At the rev-vdW-DF2 level, the band of the C-H stretch of CH3 bonded to Si and W (mixed with the antisymmetric C-H stretch of CH3 bonded to N; the higher in wavenumber of 2 such; 2 modes per cell) at the reacting site after the step SiMe3(NMe2) → SiMe3* + NMe2* on bare W(110) (1.1 nm² cell) (remark: the product may have lower forms) shows a ⟨d⟩ of the stretching bonds of 1.103 angstrom.
At the rev-vdW-DF2 level, the band of the O-H stretch of OH bonded to Zr (the 3rd highest in wavenumber of 3 such; one mode per cell) at the reacting site before the step Zr-O-H* + Hf(NMe2)4 → Zr-O-Hf(NMe2)3* + HNMe2 (earlier: ZrCl4 binds at O-H and loses Cl as HCl, then H2O replaces the grafted group's Cl with OH, releasing HCl (three times)) on α-cristobalite SiO2(101) with 4.9 single silanols per nm² (1.6 nm² cell) shows a ⟨d⟩ of the stretching bonds of 0.973 angstrom.
According to rev-vdW-DF2, the band of the W-F stretch of F bonded to W (one mode per cell) at the reacting site before the step WF5* → WF4* + F* (earlier: WF6 dissociates at its bond to F) on pristine Mo(110) (cell area 1.1 nm²) has a ⟨d⟩ of the stretching bonds of 1.924 angstrom.
According to GGA-PBEsol, the band of the Ge-Cl stretch of Cl bonded to Ge (8 modes per cell) on Cl-passivated Ge(100)-2×1 surface made up of Cl–Ge–Ge–Cl dimers (cell area 1.3 nm²) has a ⟨d⟩ of the stretching bonds of 2.153 angstrom.